formula	space group	case	theory	remark	result
surface reaction Al(CH3)2F_ads → Al(CH3)2_ads + F_ads on single-crystal Ru(0001)	-	-	harmonic transition-state theory on optB88-vdW//rev-vdW-DF2	the same calculation in rev-vdW-DF2 missed its lab check on barriers; only an estimate, as no saddle converged; a reactant or product has no intact minimum	lg(k_rev/s⁻¹) at 300 °C, site-normalised, unit coverages 12.1
amorphous InGaZnO4	-	Ga atom (neighbours O at 1.88, 1.92, 2.00 and 2.14 Å; H at 1.60 Å; nearest metal Ga at 3.06 Å; 1.6 Å from the defect) at interstitial H (charge -1; as H on metal; nearest metals Ga at 1.6 Å, Ga at 2.6 Å, In at 2.7 Å, Zn at 2.9 Å and Ga at 3.0 Å)	r²SCAN	such values missed their lab check; a learned potential made the glass; usually not the lowest form at this charge	C_Q(⁷¹Ga) -28.2 MHz; quadrupolar asymmetry 0.24
gas-phase ion-pair formation e⁻ + AuCl(CNMe) → Au(CNMe)⁺ + Cl⁻ + e⁻	-	CNMe: methyl isocyanide	r2SCAN-D4//ωB97X-D3(BJ)	not checked against measurements	reaction threshold energy from thermochemistry at 0 K 7.83 eV
OH-terminated amorphous SiO2 (4.1 OH/nm²)	-	reaction O-H* + O-Hf(MeCp)2(OMe)* → (O)2Hf(MeCp)2* + MeOH (later ligand exchange; following O-H* + Hf(MeCp)2Me(OMe) → O-Hf(MeCp)2(OMe)* + CH4; the grafted Hf is bonded to one O of the surface), cell cross-section 1.45 nm² parallel to the surface	r2SCAN+rVV10	one patch of a glass that a learned potential made	Bader charge on the reacting Hf atom in the transition state 2.42 e
CH3CCHCCH* + O* -> CH2CCHCCH* + OH* on Mo (321)	-	-	harmonic transition-state theory on r2SCAN+rVV10//rev-vdW-DF2	the same calculation in rev-vdW-DF2 missed its lab check on barriers	log10 of the forward rate coefficient in s⁻¹ per surface site at 200 °C, for unit coverages of the reactants -4.0; log10 of the forward rate coefficient in s⁻¹ per surface site at 300 °C, for unit coverages of the reactants -1.1; log10 of the forward rate coefficient in s⁻¹ per surface site at 400 °C, for unit coverages of the reactants 0.9; lg(k_rev/s⁻¹) at 300 °C, site-normalised, unit coverages 3.8
reaction Al(CH3CH(CH2)CH3)(iPr-amd)* → Al(CH3CH(CH2)CH3)* + iPr-amd* on Al/Co-terminated CoAl(110)	-	iPr-amd: N,N'-diisopropylacetamidinate	optB88-vdW//rev-vdW-DF2	this method puts whole depositions too far uphill	ΔE_rxn (species adsorbed separately) 0.18 eV
8-formula-unit anatase TiO2 cell containing 4 La_Ti and 2 oxygen vacancies (V_O)	-	lowest-energy arrangement identified, zero stress, space group P21/c, ideal anatase cell setting with a ≤ b	r2SCAN+rVV10	this method missed its lab check; the anatase cell is probably only metastable; the anatase cell is partly reconstructed	a-axis soft-mode frequency 190 cm^-1; frequency of the b-polarised soft phonon 53 cm^-1; polar soft-mode frequency ωSM along c 149 cm^-1; soft-mode dielectric strength normalised to the sum over all polar phonons (E ∥ a) 0.21; soft-mode fraction of the ionic dielectric tensor component ε_ion,bb 0.17; fraction of the c-axis ionic permittivity due to the soft mode 0.10
isolated slab with 8 metal-atom layers built from bulk P21/c Hf0.5Zr0.5O2 in the (101) orientation	-	layered order with Hf and Zr each on every other plane, no surface passivation	HSE06 on r2SCAN+rVV10 geometries	this method missed its lab check; the k-mesh can miss a band edge	bulk-referenced ionization potential (average of the two surfaces) 6.88 eV
Si (silicon)	-	native Si interstitial (Si_i), charge +1, spin 1/2, about C3v symmetry, nucleus: Si with 4 Si at 2.35 to 2.38 Å, 3.06 Å from the atom with the most spin, mean of 3 alike	HSE	this charge is never the stable one; the isotropic part lacks core polarization	smallest-magnitude principal value of the ²⁹Si hyperfine tensor -16.1 MHz; intermediate-magnitude principal value of the ²⁹Si hyperfine tensor -16.3 MHz; silicon-29 hyperfine interaction along the principal axis of strongest coupling -20.9 MHz
self-trapped-hole peroxide state (q = +2) in a-In-Ga-Zn-O with In:Ga:Zn = 1:3:2	-	residing within a few Å of an O atom with states at the top of the valence band, original first shell: 2 Zn at 1.89 and 1.98 Å, 1 In at 2.04 Å	r²SCAN	a learned potential made the glass; not checked against measurements, and a related check on crystals missed; a single hole may be bound too weakly; one site in one model; the holes would rather be in the valence band	E_CBM - E(2+/+) 1.73 eV; E(2+/+) - E_VBM -0.14 eV
gas-phase reaction SiCl(CH3)3 → C2H6 + SiClCH3	-	-	optB88-vdW//PBE0-D3(BJ)	not checked against measurements	ΔH_298K of reaction 229.9 kJ/mol
O-vacancy defect near the interface of an amorphous SiO2 film on amorphous InGaZnO4	-	0.8 Å into the amorphous InGaZnO4 from interface 1, total charge +2, reaction: among the atoms of H in the O vacancy + H on a nearby anion, a step that breaks In-O, Zn-O, Zn-O, O-H and Si-H and forms Ga-O, In-O, Zn-O, O-H and Si-H	HISS + transition-state theory with a kT/h prefactor	one path at one site in one model; a more direct path may be much lower; an end point may not be fully relaxed; may include a change elsewhere in the stack; more than one step, with one saddle converged; not checked against measurements	base-10 logarithm of the reverse rate constant (s⁻¹) including zero-point energy at 125 °C -0.2; base-10 logarithm of the reverse rate constant (s⁻¹) including zero-point energy at 400 °C 5.4
monoclinic hafnium oxide	P21/c	Br incorporated on the O sublattice (Br_O), O site surrounded by 3 Hf atoms averaging 2.08 Å away, m_tot(q = +1) = 0 μB, m_tot(q = 0) = 1 μB	DD-r2SCAN	the host also self-traps holes; such values missed their lab check	emission linewidth at 0 K for hole capture by the 0 charge state 0.53 eV
zinc-blende ZnS(110) slab bearing two intact H2S, one SH and one H for every three surface Zn atoms	-	band of the S-H stretch of SH2 bonded to Zn (mixed with the S-H stretch of SH bonded to Zn; the highest in wavenumber of 6 such; one mode per cell), cell covering 1.2 square nanometres	r2SCAN+rVV10	not checked against measurements	IR band intensity per simulation cell (electric field along the surface normal) 0.0 km/mol
the reaction SiF* + H* → HF* + Si* on Ni-terminated δ-Ni2Si(100) (axes b < a < c)	-	-	harmonic transition-state theory on r2SCAN+rVV10//rev-vdW-DF2	the same calculation in rev-vdW-DF2 missed its lab check on barriers	log10 of the forward rate coefficient in s⁻¹ per surface site at 200 °C, for unit coverages of the reactants -6.1; log10 of the forward rate coefficient in s⁻¹ per surface site at 300 °C, for unit coverages of the reactants -2.8; log10 of the forward rate coefficient in s⁻¹ per surface site at 400 °C, for unit coverages of the reactants -0.5
NbN/Hf0.5Zr0.5O2/NbN capacitor (polar Pca2_1 (001) film, (110) electrodes, short-circuited)	-	8 cation planes thick, ordered alloy, rock-salt NbN strained to fit the film, abrupt single-domain model, polarization counted from cubic fluorite, at the interface that the polarization points away from	r2SCAN+rVV10	not checked against measurements; the film reconstructed here	area-normalised count of contacts from film zirconium to electrode nitrogen 3.8 per nm²; length of the shortest contact between zirconium in the film and nitrogen in the electrode 2.43 Å; average Zr(film)–N(electrode) bond length 2.60 Å; area-normalised count of contacts from film zirconium to electrode niobium 10.1 per nm²; length of the shortest contact between zirconium in the film and niobium in the electrode 2.90 Å; average Zr(film)–Nb(electrode) bond length 3.44 Å
a-Al2O3 with a surface OH coverage of 7.2 per nm²	-	reaction C4H10O3P* + H* → BuPO3H2 at a full inhibitor layer of butylphosphonic acid (bound by BuPO3H2 + OH* → PC4H10O3* + H2O; 5.4 per nm²), cell footprint 1.11 nm²	transition-state theory on optB88-vdW//r2SCAN+rVV10	r2SCAN+rVV10 missed its lab check on layers' densities and losses; a higher saddle may lie on the way; one patch of a glass that a learned potential made; the slab has a lower form	Arrhenius activation energy for the forward reaction (250 °C) 1.05 eV; decadic logarithm of the rate constant for the forward step in s⁻¹ at 250 °C 2.9
gaseous ZnBr2	-	name: zinc dibromide	ωB97M-V//ωB97X-D3(BJ)	-	IE_v 10.84 eV
amorphous In-Ga-Zn-O (In:Ga:Zn = 2:1:2)	-	O atom (neighbours Zn at 1.98 Å (which has 4 O), In at 2.12 Å (6 O), In at 2.14 Å (3 O); 3.44 Å from the defect) at an O vacancy holding one H (charge 0; as H on metal; the missing O was bonded to 2 In and 1 Ga; nearest metals Ga at 1.6 Å, In at 1.8 Å, In at 3.2 Å, Ga at 3.2 Å and Zn at 3.5 Å)	LAK on r2SCAN geometries	a learned potential made the glass; this form is never the stable one in HSE06	s-orbital spin population in the atom's PAW sphere 0.004 electrons; p-electron spin moment of the atom within its PAW sphere 0.076 electrons
β-silicon nitride	-	C–O defect pair (C_Si–O_N), charge -2, spin 1/2, on the N site with 3 Si at a mean 1.74 Å, about C1 symmetry, nucleus: Si with 1 O at 1.64 Å, 3 N at 1.75 to 2.08 Å and 1 C at 1.95 Å, 1.95 Å from the atom with the most spin	DD-PBE0 on HSE06 geometries	-	atomic spin population (Voronoi partitioning) -0.004 electrons
junction of one Al-terminated and one Al2-terminated θ-CuAl2(110) electrode separated by a layer of C with an areal density of 3.3 atoms nm⁻²	-	bottom-up layer sequence, 0° between close-packed rows	r²SCAN	an idealized interface	net charge per unit area of the C from Bader analysis -9.9 e/nm²
an O vacancy near the interface of amorphous HfO2 on amorphous InGaZnO4	-	1.0 Å into the amorphous InGaZnO4 from interface 1, total charge +1, reaction: H in the O vacancy → the vacancy + H on a nearby anion	HSE06 + transition-state theory with a kT/h prefactor	one path at one site in one model; may include a change elsewhere in the stack; the products have a lower arrangement; not checked against measurements	base-10 logarithm of the reverse rate constant (s⁻¹) including zero-point energy at 125 °C 3.3; base-10 logarithm of the reverse rate constant (s⁻¹) including zero-point energy at 400 °C 7.4
adlayer of N(CH3)2 on the Si termination of Mo3Si(110)	-	1.35 nm² of surface per periodic cell	rev-vdW-DF2	a forced packing, past saturation	work function Φ at 6.7 nm⁻² 3.12 eV; average Bader charge per adsorbate at a coverage of 6.7 nm⁻² -0.73 e; work function Φ at 7.4 nm⁻² 3.27 eV; average Bader charge per adsorbate at a coverage of 7.4 nm⁻² -0.76 e
MoO2I2 + H2 → Mo(OH)2I2 (addition, gas phase)	-	-	ωB97M-V//ωB97X-D3(BJ)	not checked against measurements	ΔH‡ (298 K, singlet path, vs. separated reactants) 218.0 kJ/mol
Ru at the Σ11 (113)[1-10] symmetric tilt grain boundary in fcc Ir	-	substituting for Ir, 8.16 solute atoms per nm²	r²SCAN	the solute's site lies off the boundary plane	minimum Ru-Ir distance 2.65 Å; minimum Ru-Ru internuclear distance 2.72 Å; Bader charge of the Ru solute 0.32 e; expansion normal to the boundary relative to the clean boundary -0.03 Å
AlAs (aluminum arsenide)	-	Co incorporated on the Al sublattice (Co_Al), most stable configuration of each charge state	r²SCAN	not checked against measurements	defect relaxation volume for q = 0 -4.7 Å^3; rate of change of formation energy with (001) in-plane biaxial tensile strain at charge 0 23 meV/%; minimum ∂E_form/∂ε over orientations, uniaxial tension along [110] with lateral relaxation, charge state 0 11 meV/%; strain derivative of the defect formation energy for uniaxial stress along [110] (tensile strain positive), charge state 0, maximum over defect orientations 11 meV/%
cubic CoSi2 (cobalt disilicide)	Fm-3m	Al at an interstitial site (Al_i)	PBEsol on r2SCAN geometries	not checked against measurements	solution energy of Al relative to bulk Al 0.97 eV
an isolated pair of neutral Be and Cs atoms	-	lowest electronic state found, relative to the separate atoms	scalar-relativistic Hartree-Fock	not checked against measurements	interaction energy at a separation of 0.125 Å 10009.8 eV; interaction energy at a separation of 0.15 Å 7316.8 eV; interaction energy at a separation of 0.2 Å 4302.5 eV; interaction energy at a separation of 0.25 Å 2702.7 eV; interaction energy at a separation of 0.3 Å 1791.3 eV; interaction energy at a separation of 0.35 Å 1251.0 eV
amorphous In-Ga-Zn-O (In:Ga:Zn = 1:1:4)	-	O atom (bonded to 2 In and 1 Zn at 1.96 to 2.08 Å), no defects, quench #4	r2SCAN with semicore states	such values missed their lab check; a learned potential made the glass	oxygen-17 quadrupolar coupling C_Q 5.93 MHz
untwisted double-layer WSe2 with staggered AbA BcB stacking order	-	4 GPa pressure applied perpendicular to the layers, first letter is the lowest site, anion sites in capitals	optB86b-vdW	not checked against measurements	E_VBM − E_vac (top side) -4.983 eV; CBM energy referenced to the top-surface vacuum level -3.871 eV
ZnEt2 adsorbed on fluorinated wurtzite ZnO(10-10), with 11.9 F per nm²	-	associative (non-dissociative) adsorption at 0.50 nm⁻²	RPBE-D3//r2SCAN+rVV10	not checked against measurements; the surface is metastable, as it has a lower form; a bond of the surface opens	adsorption energy E_ads (negative = exothermic) -0.82 eV
B2 MgAg	-	-	GGA-PBEsol	not checked against measurements	squared Drude plasma energy 72.5 eV²